Calculated properties

Compound  Space group  Functional  Result
PrNb₃O₉  No. 14  r²SCAN shifted to the HSE06 gap  refractive index (589 nm, 10° from c) 2.23; n(589 nm) at 12° from the a axis 2.29; refractive index along the b axis at 589 nm 2.31
C3H12Ga2N2Se7  P21  r²SCAN+rVV10 shifted to the HSE06 gap  refractive index (589 nm, 16° from c) 2.15; n(589 nm) at 18° from the a axis 2.34; refractive index along the b axis at 589 nm 2.52
K₄Ru₂OBr₁₀  No. 139  r²SCAN+rVV10 shifted to the HSE06 gap  refractive index perpendicular to the c axis at 589 nm 2.23; refractive index for 589 nm light polarised parallel to the c-axis 6.48
BaLaO₂Cl  No. 99  r²SCAN+rVV10 shifted to the HSE06 gap  refractive index perpendicular to the c axis at 589 nm 1.84; refractive index for 589 nm light polarised parallel to the c-axis 1.79
Na₂CuF₄  No. 14  r²SCAN shifted to the HSE06 gap  refractive index (589 nm, 37° from c) 1.39; refractive index along the b axis at 589 nm 1.42; n(589 nm) at 40° from the a axis 1.43
K₃PaSe₄  No. 65  r²SCAN+rVV10 shifted to the HSE06 gap  RI at 589 nm (along a) 2.15; refractive index along the b axis at 589 nm 2.46; refractive index for 589 nm light polarised parallel to the c-axis 2.44
C12H11CuIN3S2  P-1  r²SCAN+rVV10 shifted to the HSE06 gap  n(589 nm) at 13° from the a axis 1.83; refractive index (589 nm, 26° from c) 1.94; refractive index for 589 nm light polarised at an angle of 25° to the b-axis 2.03
ordered Hf₀.₈₇₅Ti₀.₁₂₅O₂  No. 1  r²SCAN shifted to the HSE06 gap  refractive index at 589 nm nearly normal to the ab plane 2.14; refractive index for 589 nm light polarised at an angle of 39° to the b-axis 2.16; n(589 nm) at 40° from the a axis 2.21
La₆FeBr₁₀  No. 76  r²SCAN+rVV10 shifted to the HSE06 gap  refractive index perpendicular to the c axis at 589 nm 2.70; refractive index for 589 nm light polarised parallel to the c-axis 2.88
In₂ZrF₁₁  No. 72  r²SCAN shifted to the HSE06 gap  RI at 589 nm (along a) 1.58; refractive index along the b axis at 589 nm 1.87; refractive index for 589 nm light polarised parallel to the c-axis 1.49
NaLiPbO₃  No. 12  r²SCAN shifted to the HSE06 gap  refractive index at 589 nm nearly normal to the ab plane 2.04; n(589 nm) at 6° from the a axis 2.10; refractive index along the b axis at 589 nm 2.12
C14H18N4O2  P-1  r²SCAN+rVV10 shifted to the HSE06 gap  refractive index at 589 nm nearly normal to the ab plane 1.56; n(589 nm) at 9° from the a axis 1.83; refractive index for 589 nm light polarised at an angle of 13° to the b-axis 2.01
RbNaAu2Se2  Amm2  r²SCAN+rVV10 shifted to the HSE06 gap  RI at 589 nm (along a) 2.73; refractive index along the b axis at 589 nm 2.16; refractive index for 589 nm light polarised parallel to the c-axis 2.58
Ba₅B₄O₁₀F₂  No. 15  r²SCAN shifted to the HSE06 gap  refractive index (589 nm, 24° from c) 1.70; n(589 nm) at 30° from the a axis 1.72; refractive index along the b axis at 589 nm 1.72
CsAlMo2O8  P-3m1  r²SCAN shifted to the HSE06 gap  refractive index perpendicular to the c axis at 589 nm 1.83; refractive index for 589 nm light polarised parallel to the c-axis 1.86
GdFe(CN)₆·4H₂O  No. 63  r²SCAN+rVV10 shifted to the HSE06 gap  RI at 589 nm (along a) 1.70; refractive index along the b axis at 589 nm 1.68; refractive index for 589 nm light polarised parallel to the c-axis 1.68
La₅O₄(TeO₃)₂Cl₃  No. 12  r²SCAN shifted to the HSE06 gap  refractive index (589 nm, 21° from c) 1.92; refractive index along the b axis at 589 nm 1.97; n(589 nm) at 19° from the a axis 2.02
K₃PmTb₂Se₆  No. 12  r²SCAN+rVV10 shifted to the HSE06 gap  refractive index n for 589 nm light polarised normal to (001) 2.31; refractive index along the b axis at 589 nm 2.50; RI at 589 nm (along a) 2.50
CuMn₂Br₅  No. 8  r²SCAN+U+rVV10 shifted to the HSE06 gap  n(589 nm) at 7° from the a axis 1.81; refractive index at 589 nm nearly normal to the ab plane 1.89; refractive index along the b axis at 589 nm 1.91
Na₂Nb₂SeS₃  No. 156  r²SCAN shifted to the HSE06 gap  refractive index perpendicular to the c axis at 589 nm 4.87; refractive index for 589 nm light polarised parallel to the c-axis 3.18
RbPuSn2F8  P2/m  r²SCAN+rVV10 shifted to the HSE06 gap  index of refraction for 589 nm light polarized perpendicular to the bc-plane 1.65; refractive index along the b axis at 589 nm 1.65; refractive index for 589 nm light polarised parallel to the c-axis 1.73
LaNpN3  Pnma  r²SCAN shifted to the HSE06 gap  RI at 589 nm (along a) 3.42; refractive index along the b axis at 589 nm 3.57; refractive index for 589 nm light polarised parallel to the c-axis 3.53
ZnMnF6  P-31c  r²SCAN+U shifted to the HSE06 gap  refractive index perpendicular to the c axis at 589 nm 1.73; refractive index for 589 nm light polarised parallel to the c-axis 1.75
Cs₂Zr(AsO₄)₂  No. 147  r²SCAN shifted to the HSE06 gap  refractive index perpendicular to the c axis at 589 nm 1.69; refractive index for 589 nm light polarised parallel to the c-axis 1.68